N substituting for O (site 3 of 3) in HfSn3O8 [C222] (4.17% N) was studied in DFT (LDA), where its net spin magnetisation per cell equals 1 Bohr magnetons and its largest on-site spin moment equals 0.566 Bohr magnetons.
A neutral Ag vacancy in delafossite AgInO2 [R-3m] (28-atom cell) was studied in DFT-PBE, where its net spin magnetisation per cell equals 1 Bohr magnetons and its largest on-site spin moment equals 0.077 Bohr magnetons.
Within DFT-PBEsol, neutral v$_{Sn}$ (6-fold site) in γ-Sn$_{3}$N$_{4}$ (28 atoms per supercell) is found to have a net spin magnetisation per cell of 4.002 Bohr magnetons and a largest on-site spin moment of 0.399 Bohr magnetons.
A neutral Cd vacancy in CdHgSTe [P3m1] (under +0.8% of biaxial strain in the (0001) plane (on the ordered crystal's own axes), 36-atom cell) was studied in DFT-PBE, where its net spin magnetisation per cell equals 0.000 Bohr magnetons and its largest on-site spin moment equals 0.000 Bohr magnetons.
Within rev-vdW-DF2, Zr$_{In}$ in InScN$_{2}$ [R$\bar{3}$m, rhombohedral] (+1.6% (0001) biaxial strain ({111} of the parent cubic lattice), 1 out of 7 replaced) (remark: doubtful) is found to have a net spin magnetisation per cell of 0.325 Bohr magnetons and a largest on-site spin moment of 0.072 Bohr magnetons.
Within DFT-PBE, neutral v$_{P}$ in ZnLaPO [P4/nmm, tetragonal] (biaxially strained by -2.4% in the (001) plane (ordered-cell indices), supercell of 32 atoms) (remark: doubtful: the moment doesn't fit the electron count, so bands are partly filled on this k-mesh) is found to have a net spin magnetisation per cell of 0.784 Bohr magnetons and a largest on-site spin moment of 0.042 Bohr magnetons.
Within DFT-PBE, neutral Mg$_{Si}$ in SnMg$_{2}$SiN$_{4}$ [I$\bar{4}$, tetragonal] (40 atoms per supercell) is found to have a net spin magnetisation per cell of 2 Bohr magnetons and a largest on-site spin moment of 0.211 Bohr magnetons.
Neutral v$_{Al}$ (site 1 of 2) in Al$_{2}$GaScO$_{6}$ [R3, rhombohedral] (40 atoms per supercell) was studied in DFT (LDA), where its net spin magnetisation per cell equals 3 Bohr magnetons and its largest on-site spin moment equals 0.284 Bohr magnetons.
Cu$_{Mg}$ in alpha-MgH$_{2}$ [P4$_{2}$/mnm, tetragonal] (1/16 substitution) was studied in DFT-PBEsol, where its net spin magnetisation per cell equals 1 Bohr magnetons and its largest on-site spin moment equals 0.345 Bohr magnetons.
Neutral v$_{Se}$ in a sheet of ZrSSe (36 atoms per supercell) was studied in DFT-r2SCAN (remark: doubtful: the moment doesn't fit the electron count, so bands are partly filled on this k-mesh), where its net spin magnetisation per cell equals 0.501 Bohr magnetons and its largest on-site spin moment equals 0.046 Bohr magnetons.
A neutral Al vacancy (3-fold site) in Al2Se3 [R3] (30-atom cell) was studied in DFT-PBEsol (remark: doubtful), where its net spin magnetisation per cell equals 0.266 Bohr magnetons and its largest on-site spin moment equals 0.033 Bohr magnetons.
Neutral v$_{O}$ (site 1 of 5) in NbTaK$_{2}$O$_{6}$ [Pm, monoclinic] (30 atoms per supercell) was studied in DFT-PBE (remark: doubtful: the moment doesn't fit the electron count, so bands are partly filled on this k-mesh), where its net spin magnetisation per cell equals 0.500 Bohr magnetons and its largest on-site spin moment equals 0.138 Bohr magnetons.
N$_{O}$ (site 2 of 4) in NiO$_{8}$ICl [R3, rhombohedral] (1/24 substitution) was studied in rVV10, where its net spin magnetisation per cell equals 5 Bohr magnetons and its largest on-site spin moment equals 1.501 Bohr magnetons.
Within DFT (LDA), O$_{N}$ (next to 3 Al and 3 Sc) in Al$_{2}$Sc$_{3}$N$_{5}$ [R$\bar{3}$m, rhombohedral] (20% O substitution) (remark: doubtful) is found to have a net spin magnetisation per cell of 0.003 Bohr magnetons and a largest on-site spin moment of 0.001 Bohr magnetons.
A neutral Al-on-P antisite (next to 1 Al and 3 In) in InAl2P3 [P3m1] (24-atom cell) was studied in DFT-r2SCAN (remark: doubtful), where its net spin magnetisation per cell equals 0.010 Bohr magnetons.
A neutral Ga vacancy in InGaMgO4 [R3m] (28-atom cell) was studied in DFT (LDA), where its net spin magnetisation per cell equals 3 Bohr magnetons and its largest on-site spin moment equals 0.494 Bohr magnetons.